Computed values

According to LDA, a (100)-oriented film of MgY2S3 (about 8 Å thick ({110} on the underlying cubic axes)) has a calculated band gap of 0.00 eV. According to PBEsol, EuPtGe3(1 0 0) surface (I4mm, tetragonal) (4.4 Å film) has an average DOS within approximately ±0.2 eV of the Fermi level of 1.104 states/eV per atom, a degree of spin polarisation around EF of 41.08 % and a maximum site-projected spin moment of 6.763 μ_B. According to PBEsol, Hf3TiGa2Si4 (Cm) has an average DOS within approximately ±0.4 eV of the Fermi level of 0.444 states/eV per atom and an E_mix (ref. Hf2GaSi2 and Ti2GaSi2, both Immm) of 9.824 meV atom⁻¹. At the SG4 level, Au2CuSn4 (C2/m, monoclinic) shows an average DOS within approximately ±0.4 eV of the Fermi level of 0.373 states/eV per atom.